Computed values

With r²SCAN+rVV10, we obtain for the reaction Zn(CH3)2(g) → ZnCH3* + CH3* (dissociative adsorption; ZnCH3 goes to the P atom and CH3 to the In atom) at two bonded surface atoms (bare In and bare P) on bare InP(110) surface (1.47 nm² cell) a net Bader charge of the reacting P atom at the saddle point of -1.02 e, a net Bader charge of the reacting In atom at the saddle point of 1.00 e, a net Bader charge of the reacting Zn atom at the saddle point of 0.75 e and a net Bader charge of the reacting C atom at the saddle point of -0.46 e.